Simulation summary

Calculations on a neutral Zn antisite on the Ag site (14-fold site) in ScAg8Zn4 in C2/m (26 atoms/cell) with HISS yield a DOS within ~0.4 eV of EF of 0.335 states/eV per atom.
Calculations on Y2Ir3Si5 in C2/c with DFT-PBEsol yield a DOS within ~0.4 eV of EF of 0.361 states/eV per atom.
Calculations on In6Se7S in R-3m (middle impurity pair) with r2SCAN+rVV10 yield a DOS within ~0.4 eV of EF of 0.169 states/eV per atom.
With r2SCAN+rVV10+SOC, we obtain for substitutional Ni on the Al site (13-fold site) in LaIr2PdAl4 in R-3m (1 out of 16) a DOS within ~0.4 eV of EF of 0.414 states/eV per atom.
Calculations on substitutional B on the C site (site 3 of 4) in Hf2TiC3 in P-3m1 (1 out of 24) with r2SCAN+SOC yield a DOS within ~0.4 eV of EF of 0.147 states/eV per atom.
With vdW-DF3-opt1, we obtain for CaPd2Ag4 in I4/mmm a DOS within ~0.4 eV of EF of 0.343 states/eV per atom.
Calculations on substitutional Br on the S site in ZrS in P4/nmm (1 out of 16) with DFT-HSE06 yield a DOS within ~0.4 eV of EF of 0.448 states/eV per atom.
Calculations on a neutral C vacancy in Ti3AuC in Pm-3m (40-atom cell) with r2SCAN+SOC yield a DOS within ~0.4 eV of EF of 0.689 states/eV per atom.
With DFT-r2SCAN, we obtain for a neutral Ga antisite on the Ti site in Ti3Ir2Ga3 in P-62m (24 atoms/cell) a DOS within ~0.4 eV of EF of 0.437 states/eV per atom.
With DFT-PBEsol, we obtain for FeCo4Pt6Cu in Pmm2 a DOS within ~0.4 eV of EF of 1.057 states/eV per atom, an electron spin polarization in an energy window around EF of -49.62 % and a maximum local spin moment of 2.941 μB.
Calculations on C15 TiCo2 in Fd-3m with DFT (LDA) (remark: doubtful: the result may owe much to the strain of another method's geometry) yield a DOS within ~0.4 eV of EF of 1.531 states/eV per atom.
With HSE03, we obtain for the neutral Pt vacancy in MgPt2Ga in P4/mmm (32 atoms/cell) a DOS within ~0.4 eV of EF of 0.238 states/eV per atom.
Calculations on WMoRh2 in Pmm2 with DFT-r2SCAN yield a DOS within ~0.4 eV of EF of 0.754 states/eV per atom.
Calculations on Pd3Ag13 in Amm2 with DFT-r2SCAN yield a DOS within ~0.4 eV of EF of 0.245 states/eV per atom.
Calculations on the neutral Te vacancy (next to 3 La, 2 Sc and 1 Y) in La3Y2ScTe6 in C2/m (36 atoms/cell) with DFT-PBEsol yield a DOS within ~0.4 eV of EF of 0.689 states/eV per atom.
Calculations on substitutional Te on the S site in Pd3Sn2S2 in I2_13 (1 out of 8) with DFT-PBEsol yield a DOS within ~0.4 eV of EF of 0.366 states/eV per atom.
Calculations on the neutral Zr vacancy in MgZr2Pt2 in P4/mbm (30 atoms/cell) with rev-vdW-DF2 yield a DOS within ~0.4 eV of EF of 0.710 states/eV per atom.
With DFT (LDA), we obtain for the neutral Sn vacancy (site 5 of 6) in Sn3Si2 in Cm (30 atoms/cell) a DOS within ~0.4 eV of EF of 0.236 states/eV per atom.
With HISS, we obtain for substitutional S on the N site in Ti3Zn3N in Fd-3m (1 out of 4) a DOS within ~0.4 eV of EF of 0.469 states/eV per atom.
Calculations on Zr2AuC in P6_3/mmc with DFT-r2SCAN yield a DOS within ~0.4 eV of EF of 0.675 states/eV per atom.
Calculations on a neutral Al-on-W antisite in Nb2WAlC2 in P63mc (48-atom cell) with OFR2 yield a DOS within ~0.4 eV of EF of 0.364 states/eV per atom.
Calculations on a neutral native Si interstitial in La2Pt4AlSi3 in C222 (30 atoms/cell) with r2SCAN+SOC yield a DOS within ~0.4 eV of EF of 0.416 states/eV per atom.
With SG4, we obtain for the neutral N vacancy in Hf3ZrCN3 in Pm-3m (32 atoms/cell) a DOS within ~0.4 eV of EF of 0.287 states/eV per atom.
Calculations on TaW3S2Se6 in P-6m2 with GFN1-xTB (tight binding) yield a DOS within ~0.4 eV of EF of 0.261 states/eV per atom.
Calculations on Ca2Pd9Sb4 in P-3m1 with DFT-PBEsol yield a DOS within ~0.4 eV of EF of 0.478 states/eV per atom.
Calculations on SrCaLa2In4 in R-3m with DFT-r2SCAN yield a DOS within ~0.4 eV of EF of 0.616 states/eV per atom.
With r2SCAN+SOC, we obtain for HfZr7C4N in R3m (remark: doubtful: the average over energy may be far from the value at the Fermi level itself, and can even change the other way) a DOS within ~0.4 eV of EF of 0.355 states/eV per atom.
With DFT-r2SCAN, we obtain for a neutral S vacancy (next to 1 Bi and 5 Sr) in Sr3BiS4 in I4/mmm (32-atom cell) a DOS within ~0.4 eV of EF of 0.275 states/eV per atom.
Calculations on Sb substituting for P (5-fold site) in La2Ir4CuP3 in P-4m2 (1 in 9) with r2SCAN+SOC yield a DOS within ~0.4 eV of EF of 0.422 states/eV per atom.
With DFT-PBEsol, we obtain for La2AlSi2 in P4/mbm a DOS within ~0.4 eV of EF of 0.453 states/eV per atom.
Calculations on the neutral Ba vacancy in BaSrGe2 in Pmc2_1 (32 atoms/cell) with N12 yield a DOS within ~0.4 eV of EF of 0.491 states/eV per atom.
Calculations on Ir substituting for Ta in Ta2GaC MAX phase in P63/mmc (1 in 16) with DFT-r2SCAN yield a DOS within ~0.4 eV of EF of 0.339 states/eV per atom.